Calculated properties

According to dielectric-dependent range-separated hybrid r2SCAN, substitutional Cu on the Sn site in freestanding 1T-SnS$_{2}$ monolayer (remark: the same atoms are lower as another defect; such values missed their lab check) has a charge-state transition level (+1/0) referenced to the VBM of 1.55 eV, a donor ionization energy (+1/0) of 2.04 eV and a (+1/0) charge transition level relative to the vacuum level of -6.48 eV.

At the DD-r2SCAN level, Ta on Hf's site in HfO2 in Pca21 (net spin 1 μB at charge 0 and 2 μB at charge -1) shows an acceptor ionization energy (0/-1) of 5.51 eV and a charge-state transition level (0/-1) under the CBM of 1.37 eV.

At the HSE level, Ca substituting for Sn in inverse spinel Zn$_{2}$SnO$_{4}$ in P4$_{1}$22, tetragonal (remark: a charge may not be stable; the carriers may be the host's own; the host's gap may be too narrow) shows a charge-state transition level (+2/+1) referenced to the VBM of 0.15 eV and a charge-state transition level (+2/+1) under the CBM of 3.18 eV.

At the r2SCAN with HSE06 band edges level, a Ni interstitial defect in c-BN (remark: a lower state may be missing; less sure for a partly filled d or f shell; the host's gap may be too narrow) shows a charge-state transition level (+1/0) referenced to the VBM of 2.02 eV and a donor ionization energy (+1/0) of 3.77 eV.

At the DD-r2SCAN level, the vacancy–vacancy complex ($\mathrm{Vac_{N}}$–$\mathrm{Vac_{Si}}$) in beta-Si$_{3}$N$_{4}$ in P6$_{3}$/m, hexagonal (at the N site with 3 Si neighbors (average distance 1.73 Å), spin moment 3 μB in the +2 charge state and 2 μB in the +1 charge state) (remark: the same atoms are lower as another defect; the spin is unsure) shows a charge-state transition level (+2/+1) referenced to the VBM of 1.01 eV and a charge-state transition level (+2/+1) under the CBM of 5.94 eV.

According to DD-RSH-CAM, a Cl interstitial defect in α-Al$_{2}$O$_{3}$ in R$\bar{3}$c, rhombohedral (remark: a lower state may be missing; the guest may have taken a host atom's site; the host's gap may be too wide; this method missed its lab check) has a charge-state transition level (+3/+1) referenced to the VBM of 2.70 eV, a charge-state transition level (+3/+1) under the CBM of 7.28 eV, a charge-state transition level (+1/-1) referenced to the VBM of 5.29 eV and a charge-state transition level (+1/-1) under the CBM of 4.69 eV.

At the G0W0@r2SCAN + r2SCAN+rVV10 relaxation energies level, a P interstitial defect in GaSb (remark: an unsure finite-size correction; not converged with the cell's size; a lower state may be missing; spin-orbit coupling matters here, and is left out; a charge may not be stable; not checked against measurements) shows a charge-state transition level (+1/0) referenced to the VBM of 0.49 eV and an acceptor ionization energy (0/-1) of 0.50 eV.

At the r²SCAN level, a Si vacancy defect in alpha-quartz SiO$_{2}$ in P3$_{2}$21, trigonal (spin state with total moment 1 μB for defect charge -3 and 0 μB for defect charge -4, metastable form of the defect at charge -3) (remark: an unsure charge correction; less sure for a partly filled level; this method missed its lab check) shows a charge-state transition level (-3/-4) referenced to the VBM of 4.32 eV and a charge-state transition level (-3/-4) under the CBM of 2.29 eV.